DFT results

Task: estimate the r²SCAN result for CsBe2PuF8 [R32, #155].
Answer: me* (DOS) 47 m_0, NC (300 K) 8e+21 cm⁻³, separation between the lowest conduction band and the next one of the same spin 0.00 eV, ΔE from CBM to opposite-spin CBM 1.58 eV, hole density-of-states effective mass 31 m_0 and 300 K effective density of valence-band states NV 4.3e+21 cm⁻³

Q: What does r²SCAN give for Ra2Cu2NpS5 [C2/m, #12]?
A: The formation energy from the elements is -1.68 eV per atom.